At the HSE level, La on the Hf site (La(Hf)) in monoclinic hafnium dioxide (charge +2, spin 3/2, about C1 symmetry, nucleus: Hf with 7 O at 2.00 to 2.31 Å, 7.45 Å from the atom with the most spin) (remark: a lower, rearranged state exists; the isotropic part lacks core polarization) shows a hafnium-177 hyperfine interaction tensor eigenvalue closest to zero of -7.21 MHz, a ¹⁷⁷Hf HFC principal value Aii (second largest in magnitude) of -8.03 MHz and a ¹⁷⁷Hf HFC principal value Aii (greatest in magnitude) of -8.76 MHz.